Calculated properties

With DFT-PBEsol, we obtain for LaInF<sub>6</sub> (R-3, #148) a bulk modulus B of 22 GPa.

With rVV10, we obtain for Po<sub>3</sub>TeSe<sub>8</sub> (C2, #5) (remark: doubtful: the gap is so narrow that the bands may be inverted) a m<sub>e</sub>* of 0.12 m_0.

With HSE06+D3, we obtain for CdSe (P3221) (remark: doubtful) a highest Γ-point phonon frequency of the simulation cell of 202.7 cm^-1.

With DFT-r2SCAN, we obtain for Cu2GeCl6 (R-3) a m<sub>e</sub>* of 0.49 m_0.

With r²SCAN+D3(BJ)-ATM, we obtain for Ca2Y4SO7 (R3m) a static relative permittivity of 14.5.

With EAM (force field), we obtain for PdCu<sub>5</sub> (Cmmm, #65) (remark: without LO-TO splitting) an ω<sub>max</sub>(Γ) of 259 cm^-1.

With GFN1-xTB (tight binding), we obtain for Ge<sub>9</sub>C (R3m, #160) (uniaxial [0001] strain of +0.8%) a volume of 22.1 Å³/atom.

Calculations on Al<sub>2</sub>B<sub>3</sub>N<sub>5</sub> (Imm2, #44) (at 6 gigapascals) with DFT-PBEsol yield a volume of 7.4 Å³/atom.

Calculations on MgHgSn2P4 (I-4) with WC yield a directionally averaged hole effective mass (harmonic mean) of 0.131 m_0.

Calculations on ordered Ta<sub>0.5</sub>Nb<sub>0.5</sub> (P2<sub>1</sub>/m, #11) with DFT-r2SCAN yield a formation enthalpy of 0.00 eV per atom.

With PET-OMAD-S (machine-learned potential), we obtain for K2NiCl4 (P4/mmm) a volume of 27.8 Å³/atom.

Calculations on nickel tungstate (NiWO<sub>4</sub>) (P-1, #2) with DFT-r2SCAN (remark: not the ground state) yield a frequency of the lowest Γ-point optical mode (negative values denote imaginary frequencies) of 96.28 cm^-1.